Computed values

Crystal; Space group; Method; ΔHf [eV atom⁻¹]
W2MoGe3Si3; Amm2; DFT-r2SCAN; -0.13
YSc2Hf3C3N3; Cm; DFT-PBEsol; -1.42
NiPd2Sb6; P-31m; DFT-PBEsol; -0.25
TiIn2O3; Pnma; DFT-PBEsol; -1.93